Simulation summary

Measurements on O2 Si1 (amorphous, fused silica glass) find a refractive index of 1.458 (at 589 nm). Measurements on O2 Si1 (phase not stated) find an electronic permittivity of 2.3 (square of refractive index) and a size of the birefringence of 0.009.
Q: What does r2SCAN shifted to the HSE06 gap give for O2 Si1 [#139]?
A: The n∞ is 1.38, the ion-clamped dielectric constant is 1.89, the refractive index at 589 nm is 1.38, the birefringence Δn at long wavelengths is 0.000, the 589 nm birefringence is 0.000 and the Abbe value is 87.

Task: estimate the r²SCAN result for Mo1 Ni6 Sc1 [#25].
Answer: bare plasma frequency ωpl 3.07 eV, Fermi-surface rms average of vF 2.42 ×10⁵ m/s, interconnect figure of merit ρλ 14.8 ×10⁻¹⁶ Ω m², lowest plasma frequency ωp 2.96 eV, max. plasma freq. 3.24 eV and resistivity × MFP along the best axis 13.4 ×10⁻¹⁶ Ω m²